1. HfZrPdS$_{6}$ (P1, triclinic), biaxial ε$_{∥}$ = -2%, (010) plane: HSEsol calculated VBM–CBM gap 1.23 eV
2. InGaB$_{2}$As$_{4}$ (P1, triclinic): PBE0 calculated VBM–CBM gap 1.57 eV
3. SiGe7 (P-4m2), -1.5% uniaxial strain along [001]: DFT (PBEsol) (remark: doubtful: the gap is so narrow that the bands may be crossed or inverted) calculated VBM–CBM gap 0.11 eV
4. SrAlO$_{3}$ (Pm$\bar{3}$m, cubic): BEEF-vdW calculated VBM–CBM gap 0.00 eV
5. BaRh2Ge2 (I4/mmm): rev-vdW-DF2 calculated VBM–CBM gap 0.00 eV
6. AlP$_{5}$N$_{5}$As (P$\bar{6}$m2, hexagonal): DFT-LDA calculated VBM–CBM gap 0.00 eV
7. CaTi$_{2}$O$_{4}$ (Cmcm, orthorhombic): OFR2 calculated VBM–CBM gap 0.00 eV
8. Sc$_{5}$Ir$_{4}$Pd (P4/mmm, tetragonal): DFT-LDA calculated VBM–CBM gap 0.00 eV
9. HfZr$_{3}$Se$_{12}$ (Cm, monoclinic): r2SCANh calculated VBM–CBM gap 1.19 eV
10. Sr$_{2}$Cu$_{6}$Sn (C2/m, monoclinic): HSE06 hybrid DFT calculated VBM–CBM gap 0.00 eV
11. Pb$_{5}$Ge$_{3}$O$_{8}$ (I4mm, tetragonal): HSE06 hybrid DFT calculated VBM–CBM gap 1.65 eV
12. TiPt2Al (Fm-3m): r2SCAN meta-GGA calculated VBM–CBM gap 0.00 eV